First-principles data

Q: What does r2SCAN-D4//ωB97X-D3(BJ) give for the electron-impact fragmentation of PH2Cl gas into the cation PHCl⁺ and the atomic anion H⁻ (remark: not checked against measurements)?
A: The thermodynamic threshold (T = 0 K) is 11.70 eV.

Task: estimate the scalar-relativistic CCSD(T) result for the isolated neutral K–Pt diatomic system (lowest-energy state found, classical scattering from the repulsive branch, as a function of c.m. collision energy) (remark: not checked against measurements).
Answer: diffusion cross section at 100 eV 4.24 Å², diffusion cross section at 300 eV 2.69 Å², diffusion cross section at 1000 eV 1.50 Å² and diffusion cross section at 3000 eV 0.783 Å²

Task: estimate the ωB97M-V/SMD//B3LYP-D4 with no outer waters result for the complexation of aqueous [MoO2(OH)2(H2O)] by C2H5NO2 to form [MoO2(C2H4NO2)(OH)(H2O)] with loss of H2O (ligand, in any protonation state: acetohydroxamate) (remark: not checked against measurements, and ωB97M-V/SMD's mean absolute error on binding constants is 8.1 log units).
Answer: logarithmic equilibrium constant log K at 25 °C 6.4 and standard-state reaction Gibbs free energy (25 °C) -36.7 kJ mol⁻¹

Task: estimate the LAK on r2SCAN geometries result for an In atom (neighbours O at 2.05, 2.12, 2.13, 2.17 and 2.29 Å; nearest metal Ga at 3.06 Å; 5.7 Å from the defect) at an O vacancy (charge +1; the missing O was bonded to 2 Ga and 2 Zn; nearest metals Zn at 1.4 Å, Ga at 1.8 Å, Zn at 2.3 Å, Ga at 2.3 Å and Ga at 3.4 Å) in amorphous mixed oxide of indium, gallium and zinc in the atomic proportions 1:3:2 (remark: a learned potential made the glass; this form is never the stable one in HSE06).
Answer: N_s↑ − N_s↓ in the atom's PAW sphere 0.001 electrons, α minus β p-electron population in the atom's PAW sphere 0.000 electrons and d-orbital spin population in the atom's PAW sphere 0.000 electrons

Task: estimate the r2SCAN on r2SCAN+rVV10 geometries result for a surface Si atom (bonded to 4 Si, and to Ru of the adsorbate; 0.8 Å below the adsorbate-free surface's top heavy atom) beside reacted RuO4 (split into Ru (on Si), 2 × OH (with H from the slab, on Si) and 2 × O (on Si)) on H–Si(111) (one Si–H bond per top-layer atom) (adsorbed at a surface density of 0.87 × 10¹⁴ per cm²) (remark: other products may be lower).
Answer: initial-state Bader charge of Si (no core hole) 0.85 e and final-state Bader charge of Si, including the core-hole charge -1.59 e

Task: estimate the HSE06 ΔSCF on r2SCAN+rVV10 geometries result for a surface O atom (bonded to 2 H and Zn; donating 2 H bonds to O; level with the surface's top heavy atom; one of 4 alike) of hydroxylated wurtzite ZnO(10-10), with 3.0 terminal OH, 3.0 bridging OH and 3.0 H2O per nm².
Answer: O 1s core ionization energy (vacuum-level reference, calibrated using one measured peak) 537.36 eV and O 1s relative binding energy (substrate line set to zero) 2.41 eV

Task: estimate the optB88-vdW//rev-vdW-DF2 result for the reaction CH3C(C)O* → CH3CO* + C* on Ni(111) (remark: the same calculation in rev-vdW-DF2 missed its lab check).
Answer: activation energy from the adsorbed reactant 1.13 eV

Task: estimate the PBE0-D3(BJ)/SMD//B3LYP-D4 result for the oxidation by H2O2(aq) combined with F⁻ of the germanium-silicon bond in the Ge(SiH3)(OH)2-SiH3 cluster used to model SiGe (3 additional explicit water molecules, 1 M preassociated etchant, stepwise oxidation) (remark: this method missed its lab check).
Answer: reactant-complex free energy at 25 °C, referenced to the free reactants 10.0 kJ mol⁻¹, ΔG(IM1) vs. separated reactants (bond intact, 25 °C) 6.7 kJ mol⁻¹, Gibbs energy of the second transition state relative to the separated reactants (Si-O forms, Ge-Si breaks and H transfer, 25 °C) 48.3 kJ/mol, free-energy change at 25 °C from the separated reactants to the second intermediate (in which the bond is broken and the site left vacant) 16.6 kJ mol⁻¹, G_rel of the 3rd TS (Si-F bond-breaking step, T = 25 °C, zero at isolated reactants) 67.1 kJ mol⁻¹ and Gibbs energy of the third intermediate relative to the separated reactants (with the bond broken and nothing in its place, 25 °C) 42.3 kJ/mol

Task: estimate the harmonic transition-state theory on r2SCAN+rVV10//rev-vdW-DF2 result for the surface reaction cyclo[CH(SiCl3)CHCHCHCH](ads) → cyclo[CH(SiCl2)CHCHCHCH](ads) + Cl(ads) on PtSi(011) (Si termination, b < a < c setting) (remark: the same calculation in rev-vdW-DF2 missed its lab check on barriers).
Answer: base-10 logarithm of the forward reaction rate constant in s⁻¹ at 200 °C 1.5, base-10 logarithm of the forward reaction rate constant in s⁻¹ at 300 °C 3.5, base-10 logarithm of the forward reaction rate constant in s⁻¹ at 400 °C 5.0, log10 of the reverse rate constant in s⁻¹ at 300 °C, per site at unit coverages -6.0 and log10 of the reactive sticking probability at 300 °C 0.0

Task: estimate the CCSD(T)//ωB97X-D3(BJ) result for the gas-phase EI fragmentation HfF3 + e⁻ → [HfF2]⁺ + F + 2e⁻ (remark: not checked against measurements).
Answer: thermodynamic threshold (T = 0 K) 14.41 eV

Task: estimate the rev-vdW-DF2 result for the band of the antisymmetric N-H stretch of NH2 bonded to Si (one mode per cell) at the reacting site before the step N-MoF5* + NH3 → N-MoF4(NH2)* + HF (earlier: MoF6 binds at N-H and loses F as HF; one surface proton had also moved) on (0001)-oriented β-Si3N4 with 6.0 NH2 and 6.0 NH surface species per nm² (simulation cell of 1.5 nm²) (remark: such values missed their lab check in r2SCAN+rVV10).
Answer: harmonic frequency 3485 1/cm

Q: What does PBE0-D3(BJ) on r2SCAN+rVV10 geometries give for the reaction Si-H + HBr → Si-Br + H2 of one molecule with one Si-H bond in hydrogenated amorphous silicon carbonitride (SiCN:H) with 39% H (modelled as Si36N22C28H54) (at one 1.5 Å bond picked for a low transition state, with the attacked Si bonded to 1 H, 1 N and 2 C, and the leaving H to 1 Si) (remark: barely checked against measurements; the glass is a bond-switching model; probably about 0.2 eV too low, to judge by coupled cluster on molecules; the highest of 2 saddles)?
A: The transition state energy E_TS (referenced to the free gas and pristine glass) is 0.30 eV and the reaction barrier measured from the molecule's most stable state beside the bond is 0.72 eV.

Q: What does r2SCAN+rVV10 give for the reaction Al* + 3 F* + 2 Si(CH3)3(OCH3)(g) → Al vacancy + AlF(OCH3)2(g) + 2 SiF(CH3)3(g) at a top Al atom (originally bonded to 4 F and 2 O) on amorphous AlOF (in a rebuilt form of the surface, 1.39 nm² cell) (remark: this method missed its lab check on which materials etch; one site of one small amorphous model)?
A: The overall reaction energy per atom removed is 5.50 eV.

Task: estimate the ωB97M-V/SMD//B3LYP-D4 result for the aqueous cleavage of the Si-N bond of Si(NH2)3-NHSiH3 (a cluster model of silicon nitride) by acid hydrolysis with H3O⁺ (3 further explicit waters, etchant at 1 mol/L, associative path) (remark: this method missed its lab check; probably overstates the barrier, as another protonated group would leave first; another path, with a much lower barrier, may be taken instead; ωB97M-V's Si-N barriers are far below those from measured etch rates).
Answer: free energy of activation ΔG_act (25 °C, max. rise from reactants or any prior minimum) 62.7 kJ mol⁻¹ and log10 of the per-bond transition state theory rate in s⁻¹ at 25 °C in 1 M etchant 1.8

Q: What does r2SCAN ΔSCF on r2SCAN+rVV10 geometries give for a surface Al atom (bonded to 7 Al, and to 2 O of the adsorbate; 0.1 Å above the adsorbate-free surface's top heavy atom; one of 2 alike) beside reacted O3 (split into 3 × O (on Al)) on Al(111) (clean surface) (adsorbed at a surface density of 0.91 × 10¹⁴ per cm²) (remark: its lab check passed, but had no case like this; other products may be lower)?
A: The E_B(Al 2p3/2) (E_F = 0, calibrated to one experimental line) is 73.57 eV, the Al 2p3/2 relative binding energy (substrate line set to zero) is 0.92 eV, the Al 2p3/2 core-level shift excluding final-state screening, relative to the same line of the substrate is 0.51 eV and the Al 2p3/2 final-state shift vs. the substrate line is 0.41 eV.

Task: estimate the r2SCAN on r2SCAN+rVV10 geometries result for a surface Hf atom (bonded to 6 O, and to Ru of the adsorbate; 1.6 Å below the adsorbate-free surface's top heavy atom) beside the adsorbed product of the step O-H* + Ru(EtCp)(dmpd) → O-Ru(EtCp)* + Hdmpd (dmpd = 2,4-dimethylpentadienyl) on hydroxylated m-HfO2(-111) with terminal and bridging OH coverages of 2.3 and 2.3 nm⁻² (adsorbed at a surface density of 0.76 × 10¹⁴ per cm²) (remark: the product may have lower forms).
Answer: initial-state Bader charge of Hf (no core hole) 2.56 e and final-state Bader charge of Hf, including the core-hole charge 2.62 e

Q: What does RPBE give for a periodically ordered alloy containing 1 B_Al per 8 Al lattice sites in AlN (space group P63mc) (wurtzite, charge-neutral Al7BN8 supercell, space group P3m1, uniaxial tension along [0001], other stress components relaxed) (remark: past the peak, where the crystal may have given way)?
A: The true tensile stress at 9.1% strain is 17.5 GPa.

Task: estimate the HSE06 result for a defect pair of an O vacancy and a Zn vacancy in monoclinic InGaZnO4 (space group P2/m) (cations ordered, O site, first shell of 2 Ga + 2 Zn with mean distance 1.99 Å, m_tot = 0 μB at q = +2 and 1 μB at q = +1, metastable (not lowest-energy) state at q = +2) (remark: may be a broken-symmetry spin state; one charge is never the lowest (negative U); such energies were too low in their lab check).
Answer: E_em^vert (e⁻ capture, initial q = +2) 1.56 eV and vertical optical ionization energy, hole to the valence band, initial charge state +2 1.46 eV

Task: estimate the r²SCAN result for interstitial molecular O2 in amorphous In-Ga-Zn-O with In:Ga:Zn of 1:4:1 (charge -1, as a superoxide ion, with O bonded to In at 2.30 Å, and O bonded to Zn at 2.14 Å, Zn at 2.18 Å) (remark: a learned potential made the glass).
Answer: d(O–O) 1.322 Å, maximum harmonic wavenumber ν̃_max of the defect atoms, host held fixed 1174 1/cm and mean QTAIM charge of those O atoms -0.38 e

Q: What does r²SCAN give for alpha-Al2O3 (space group R-3c)?
A: The phonon f_max is 27.1 THz, the directionally averaged slow transverse sound velocity is 6.28 km s⁻¹, the orientation-averaged fast shear wave velocity is 6.77 km s⁻¹ and the longitudinal speed of sound v_L averaged over all directions is 11.0 km s⁻¹.

Task: estimate the optB88-vdW//rev-vdW-DF2 result for the reaction CHOH* → HCO* + H* on Rh(111) (remark: the same calculation in rev-vdW-DF2 missed its lab check).
Answer: activation energy from the adsorbed reactant 0.51 eV

Task: estimate the r2SCAN+rVV10 on r2SCAN geometries result for mode I cleavage on (111) in cubic NiAl (space group Pm-3m) (stepped fracture surface, lateral cell size 4.05 Å by 7.01 Å) (remark: not checked against measurements).
Answer: Griffith work of fracture after relaxation (both fracture surfaces together, lowest-energy structure identified by r2SCAN) 4.77 J m⁻²

Q: What does r2SCAN+rVV10 on rev-vdW-DF2 geometries give for an ordered monolayer of the phosphonic acid C12H11O3P (R-PO(OH)2 → RPO3H* + ½ H2, R = biphenyl-4-yl) on unmodified copper (100) (surface density 5.26 molecules per nm², 2 in each cell) (remark: not checked against measurements; a proton has passed between the heads, so the equation gives their average form)?
A: The ΔE_rxn per molecule (vs uncoated surface + gas, negative if favourable) is -2.42 eV.

Q: What does r2SCAN ΔSCF on r2SCAN+rVV10 geometries give for an N atom (in C6H18N3Si; bonded to 2 C and Si, and to Ir of the surface; one of 2 alike) of reacted SiH(NMe2)3 (split into C6H18N3Si (on Ir) and H (on Ir)) on bare Ir(111) (coverage 0.98 per nm²) (remark: not checked against measurements; other products may be lower)?
A: The N 1s binding energy shift with respect to N bound to 2 C and one Si in gaseous tris(dimethylamino)silane after addition of the adsorbate-free substrate's work function is 0.91 eV, the initial-state part of the N 1s shift (relative to N bonded to 2 C and Si in gaseous SiH(NMe2)3, after adding the adsorbate-free surface's work function) is 3.66 eV and the final-state (screening) part of the N 1s shift (relative to N bonded to 2 C and Si in gaseous SiH(NMe2)3, after adding the adsorbate-free surface's work function) is -2.75 eV.

Q: What does RPBE on rescaled r2SCAN geometries give for S trapped at a vacancy in W (space group Im-3m) (S next to 9 W) (remark: not checked against measurements)?
A: The ZPE-uncorrected E_bind(S_i–vacancy) with attraction taken as positive is 6.61 eV and the zero-point-corrected vacancy binding energy E_bind of interstitial S (ZPE from r2SCAN, positive when binding is favorable) is 6.66 eV.

Task: estimate the CCSD(T)//ωB97X-D3(BJ) result for the electron-impact fragmentation of CCl2Br gas into the cation CCl2⁺ and the atomic anion Br⁻ (remark: not checked against measurements).
Answer: thermodynamic threshold (T = 0 K) 8.09 eV

Task: estimate the r2SCAN-D4/SMD//B3LYP-D4 result for the aqueous cleavage of the Si-H bond of Si(GeH3)2(OH)-H (a cluster model of SiGe) by F⁻ (3 further explicit waters, etchant at 1 mol/L, associative path) (remark: this method missed its lab check; no saddle was found, so a constrained structure stands in for it).
Answer: ΔG_TS2 relative to the free reactants (Si-H breaking, T = 25 °C) 78.5 kJ mol⁻¹

Q: What does r2SCAN-D4//ωB97X-D3(BJ) give for the gas-phase ion-pair formation e⁻ + PdCl2(PMe3) → PdCl2⁻ + PMe3⁺ + e⁻ (remark: not checked against measurements)?
A: The thermodynamic threshold (T = 0 K) is 6.94 eV.

Q: What does RPBE on rescaled rev-vdW-DF2 geometries give for hafnium incorporated at one Si lattice site 2.5 Å beneath the Si-terminated (112) surface of MoSi2 (tetragonal) (remark: the same calculation in rev-vdW-DF2 missed its lab check on pure metals)?
A: The ΔE_sub (Hf from Hf(s), Si to Si(s)) is 0.96 eV and the solute segregation energy (zero at the corresponding site 4.4 Å deep, negative where this site is more stable) is -0.21 eV.

Task: estimate the harmonic transition-state theory on r2SCAN+rVV10//rev-vdW-DF2 result for the reaction NH3* + O* → NH2* + OH* on Ru(0001) (remark: the same calculation in rev-vdW-DF2 missed its lab check on barriers).
Answer: log10 of the forward rate constant in site⁻¹ s⁻¹ at 200 °C and unit coverages 0.3, log10 of the forward rate constant in site⁻¹ s⁻¹ at 300 °C and unit coverages 2.4, log10 of the forward rate constant in site⁻¹ s⁻¹ at 400 °C and unit coverages 3.9 and log10 of the reverse rate constant in s⁻¹ at 300 °C, per site at unit coverages 7.6

Q: What does HSE06 give for interstitial H near the interface of monoclinic HfO2(001) on amorphous SiO2 (4.7 Å into the monoclinic HfO2 from interface 1, bonded to 1 O at charge +1, bonded to 3 Hf at charge -1) (remark: one site in one model; a metastable level; the H stays a proton, with its electrons on the stack's own atoms; this method missed its lab check)?
A: The ε(+1/0) − E_VBM (monoclinic HfO2) is 5.33 eV, the (+1/0) charge transition level below the CBM of monoclinic HfO2 is 0.35 eV, the +1/0 CTL referenced to the VBM of amorphous SiO2 is 5.89 eV, the CTL (+1/0) depth below the a-SiO2 CBM is 1.58 eV, the ε(0/-1) − E_VBM (monoclinic HfO2) is 2.74 eV and the (0/-1) charge transition level below the CBM of monoclinic HfO2 is 2.94 eV.

Q: What does r²SCAN give for Ge on Ti's site in TiSi2 (space group Fddd) (remark: not checked against measurements)?
A: The solution energy of Ge relative to bulk Ge and bulk Ti is 5.08 eV.